O_i in monoclinic zirconia [P21/c] (charge +1, spin 1/2, about C1 symmetry, nucleus: Zr with 7 O at 2.07 to 2.27 Å, 3.25 Å from the atom with the most spin) was studied in DD-PBE0 on HSE06 geometries (remark: this charge is never the stable one; the isotropic part is numerically unsure by about 3 MHz; the isotropic part lacks core polarization), where its ⁹¹Zr Fermi contact term A_iso equals 2.84 MHz.